Calculated properties

[DFT (r2SCAN)] hexagonal SiTe2Zr6 in P-62m: unscreened plasma frequency = 2.08 eV, RMS Fermi velocity = 2.28 ×10⁵ m/s, ρλ = 28.9 ×10⁻¹⁶ Ω m², minimum plasma frequency = 2.01 eV, largest intraband plasma frequency = 2.11 eV, electrical resistivity times electron mean free path (ρ·λ) for transport along the best axis = 28.7 ×10⁻¹⁶ Ω m²
[DFT (r2SCAN)] orthorhombic Ag5Y6Zn in Cmmm: unscreened plasma frequency = 3.83 eV, RMS Fermi velocity = 4.85 ×10⁵ m/s, ρλ = 17.2 ×10⁻¹⁶ Ω m², minimum plasma frequency = 3.74 eV, largest intraband plasma frequency = 3.91 eV, electrical resistivity times electron mean free path (ρ·λ) for transport along the best axis = 16.6 ×10⁻¹⁶ Ω m²
[DFT (r2SCAN)] orthorhombic AuEr in Cmcm: unscreened plasma frequency = 4.05 eV, RMS Fermi velocity = 4.74 ×10⁵ m/s, ρλ = 15.2 ×10⁻¹⁶ Ω m², minimum plasma frequency = 3.75 eV, largest intraband plasma frequency = 4.29 eV, electrical resistivity times electron mean free path (ρ·λ) for transport along the best axis = 13.8 ×10⁻¹⁶ Ω m²
[DFT (r2SCAN)] NbWMo in P3m1: unscreened plasma frequency = 7.63 eV, RMS Fermi velocity = 9.12 ×10⁵ m/s, ρλ = 7.98 ×10⁻¹⁶ Ω m², minimum plasma frequency = 7.54 eV, largest intraband plasma frequency = 7.80 eV, electrical resistivity times electron mean free path (ρ·λ) for transport along the best axis = 7.70 ×10⁻¹⁶ Ω m²
[DFT (r2SCAN)] tetragonal Al2CePd2 in P4/nmm: unscreened plasma frequency = 4.17 eV, RMS Fermi velocity = 4.19 ×10⁵ m/s, ρλ = 12.6 ×10⁻¹⁶ Ω m², minimum plasma frequency = 2.55 eV, largest intraband plasma frequency = 4.77 eV, electrical resistivity times electron mean free path (ρ·λ) for transport along the best axis = 9.67 ×10⁻¹⁶ Ω m²
[DFT (r2SCAN)] rhombohedral Al3MgSr2 in R-3m: unscreened plasma frequency = 5.26 eV, RMS Fermi velocity = 7.24 ×10⁵ m/s, ρλ = 13.3 ×10⁻¹⁶ Ω m², minimum plasma frequency = 4.37 eV, largest intraband plasma frequency = 5.65 eV, electrical resistivity times electron mean free path (ρ·λ) for transport along the best axis = 12.0 ×10⁻¹⁶ Ω m²
[r²SCAN+rVV10] InSn2Bi in Pmmn: unscreened plasma frequency = 7.29 eV, RMS Fermi velocity = 11.4 ×10⁵ m/s, ρλ = 11.0 ×10⁻¹⁶ Ω m², minimum plasma frequency = 6.89 eV, largest intraband plasma frequency = 7.73 eV, electrical resistivity times electron mean free path (ρ·λ) for transport along the best axis = 9.81 ×10⁻¹⁶ Ω m²
[DFT (r2SCAN)] tetragonal CMgScZr2 in P4/mmm: unscreened plasma frequency = 3.09 eV, RMS Fermi velocity = 3.92 ×10⁵ m/s, ρλ = 20.6 ×10⁻¹⁶ Ω m², minimum plasma frequency = 2.86 eV, largest intraband plasma frequency = 3.21 eV, electrical resistivity times electron mean free path (ρ·λ) for transport along the best axis = 19.3 ×10⁻¹⁶ Ω m²
[DFT (r2SCAN)] Zr2Ir5AlB2 in P4/mbm: unscreened plasma frequency = 4.33 eV, RMS Fermi velocity = 5.60 ×10⁵ m/s, ρλ = 15.6 ×10⁻¹⁶ Ω m², minimum plasma frequency = 1.56 eV, largest intraband plasma frequency = 7.16 eV, electrical resistivity times electron mean free path (ρ·λ) for transport along the best axis = 5.75 ×10⁻¹⁶ Ω m²
[DFT (r2SCAN)] orthorhombic Ru5Sc6 in Immm: unscreened plasma frequency = 4.14 eV, RMS Fermi velocity = 4.39 ×10⁵ m/s, ρλ = 14.1 ×10⁻¹⁶ Ω m², minimum plasma frequency = 3.59 eV, largest intraband plasma frequency = 4.95 eV, electrical resistivity times electron mean free path (ρ·λ) for transport along the best axis = 11.7 ×10⁻¹⁶ Ω m²
[DFT (r2SCAN)] triclinic Ge2Pt in P-1: unscreened plasma frequency = 4.41 eV, RMS Fermi velocity = 7.05 ×10⁵ m/s, ρλ = 19.4 ×10⁻¹⁶ Ω m², minimum plasma frequency = 3.15 eV, largest intraband plasma frequency = 5.59 eV, electrical resistivity times electron mean free path (ρ·λ) for transport along the best axis = 12.8 ×10⁻¹⁶ Ω m²
[DFT (r2SCAN)] tetragonal BaCa2MgRh in P4/mmm: unscreened plasma frequency = 3.34 eV, RMS Fermi velocity = 4.35 ×10⁵ m/s, ρλ = 20.5 ×10⁻¹⁶ Ω m², minimum plasma frequency = 2.94 eV, largest intraband plasma frequency = 4.01 eV, electrical resistivity times electron mean free path (ρ·λ) for transport along the best axis = 13.8 ×10⁻¹⁶ Ω m²
[DFT (r2SCAN)] orthorhombic Al3La5Pd2 in Cmcm: unscreened plasma frequency = 1.73 eV, RMS Fermi velocity = 2.02 ×10⁵ m/s, ρλ = 35.9 ×10⁻¹⁶ Ω m², minimum plasma frequency = 1.57 eV, largest intraband plasma frequency = 1.90 eV, electrical resistivity times electron mean free path (ρ·λ) for transport along the best axis = 30.9 ×10⁻¹⁶ Ω m²
[r²SCAN+rVV10] monoclinic Cs3LiTe6U2 in C2/m: unscreened plasma frequency = 0.40 eV, RMS Fermi velocity = 1.18 ×10⁵ m/s, ρλ = 400 ×10⁻¹⁶ Ω m², minimum plasma frequency = 0.06 eV, largest intraband plasma frequency = 0.57 eV, electrical resistivity times electron mean free path (ρ·λ) for transport along the best axis = 196 ×10⁻¹⁶ Ω m²
[DFT (r2SCAN)] rhombohedral CaCu17Mg in R3m: unscreened plasma frequency = 5.59 eV, RMS Fermi velocity = 7.37 ×10⁵ m/s, ρλ = 12.3 ×10⁻¹⁶ Ω m², minimum plasma frequency = 5.53 eV, largest intraband plasma frequency = 5.69 eV, electrical resistivity times electron mean free path (ρ·λ) for transport along the best axis = 12.2 ×10⁻¹⁶ Ω m²
[DFT (r2SCAN)] orthorhombic NbPtTa in Fmm2: unscreened plasma frequency = 5.84 eV, RMS Fermi velocity = 5.44 ×10⁵ m/s, ρλ = 8.23 ×10⁻¹⁶ Ω m², minimum plasma frequency = 4.98 eV, largest intraband plasma frequency = 7.13 eV, electrical resistivity times electron mean free path (ρ·λ) for transport along the best axis = 5.26 ×10⁻¹⁶ Ω m²
[DFT (r2SCAN)] orthorhombic Si17Y10 in Imm2: unscreened plasma frequency = 2.73 eV, RMS Fermi velocity = 5.46 ×10⁵ m/s, ρλ = 37.2 ×10⁻¹⁶ Ω m², minimum plasma frequency = 2.27 eV, largest intraband plasma frequency = 3.11 eV, electrical resistivity times electron mean free path (ρ·λ) for transport along the best axis = 29.7 ×10⁻¹⁶ Ω m²
[DFT (r2SCAN)] tetragonal BaIn6Rh in P4/mmm: unscreened plasma frequency = 4.68 eV, RMS Fermi velocity = 7.87 ×10⁵ m/s, ρλ = 18.7 ×10⁻¹⁶ Ω m², minimum plasma frequency = 3.58 eV, largest intraband plasma frequency = 5.15 eV, electrical resistivity times electron mean free path (ρ·λ) for transport along the best axis = 15.5 ×10⁻¹⁶ Ω m²
[DFT (r2SCAN)] monoclinic Mg2RhSi2 in C2/m: unscreened plasma frequency = 4.01 eV, RMS Fermi velocity = 6.17 ×10⁵ m/s, ρλ = 20.1 ×10⁻¹⁶ Ω m², minimum plasma frequency = 2.96 eV, largest intraband plasma frequency = 5.28 eV, electrical resistivity times electron mean free path (ρ·λ) for transport along the best axis = 12.7 ×10⁻¹⁶ Ω m²
[DFT (r2SCAN)] orthorhombic Al2CaLa in Amm2: unscreened plasma frequency = 2.46 eV, RMS Fermi velocity = 2.79 ×10⁵ m/s, ρλ = 24.3 ×10⁻¹⁶ Ω m², minimum plasma frequency = 2.05 eV, largest intraband plasma frequency = 2.76 eV, electrical resistivity times electron mean free path (ρ·λ) for transport along the best axis = 22.2 ×10⁻¹⁶ Ω m²
[DFT (r2SCAN)] tetragonal AlFe2GaRh2Zr2 in P-4m2: unscreened plasma frequency = 2.90 eV, RMS Fermi velocity = 3.61 ×10⁵ m/s, ρλ = 22.7 ×10⁻¹⁶ Ω m², minimum plasma frequency = 2.71 eV, largest intraband plasma frequency = 3.26 eV, electrical resistivity times electron mean free path (ρ·λ) for transport along the best axis = 18.5 ×10⁻¹⁶ Ω m²
[DFT (r2SCAN)] Hf10Ga6N in P-31m: unscreened plasma frequency = 2.43 eV, RMS Fermi velocity = 2.26 ×10⁵ m/s, ρλ = 20.3 ×10⁻¹⁶ Ω m², minimum plasma frequency = 2.10 eV, largest intraband plasma frequency = 3.00 eV, electrical resistivity times electron mean free path (ρ·λ) for transport along the best axis = 13.8 ×10⁻¹⁶ Ω m²
[DFT (r2SCAN)] Ta2Nb3Mo4 in P-3m1: unscreened plasma frequency = 6.31 eV, RMS Fermi velocity = 6.26 ×10⁵ m/s, ρλ = 8.36 ×10⁻¹⁶ Ω m², minimum plasma frequency = 5.97 eV, largest intraband plasma frequency = 6.47 eV, electrical resistivity times electron mean free path (ρ·λ) for transport along the best axis = 7.94 ×10⁻¹⁶ Ω m²
[DFT (r2SCAN)] tetragonal Ba2Pd4SbSn3 in P-4m2: unscreened plasma frequency = 3.80 eV, RMS Fermi velocity = 5.10 ×10⁵ m/s, ρλ = 19.2 ×10⁻¹⁶ Ω m², minimum plasma frequency = 2.31 eV, largest intraband plasma frequency = 4.35 eV, electrical resistivity times electron mean free path (ρ·λ) for transport along the best axis = 14.4 ×10⁻¹⁶ Ω m²